Within r²SCAN+rVV10, a surface Ru atom (bonded to 6 Al and 4 Ru, and to C and O of the adsorbate; level with the adsorbate-free surface's top heavy atom) beside intact adsorbed acetone on clean RuAl(110) surface (surface concentration Γ = 1.00 nm⁻²) is found to have a minimum bond distance r_min(Ru–Al) of 2.54 Å, a length of the longest ruthenium–aluminum bond of 2.69 Å, a min. Ru-Ru bond distance of 2.88 Å, a longest Ru–Ru bond of 3.00 Å, a Ru(surface)-C(adsorbate) bond distance of 2.10 Å and a Ru(surface)-O(adsorbate) bond distance of 2.17 Å.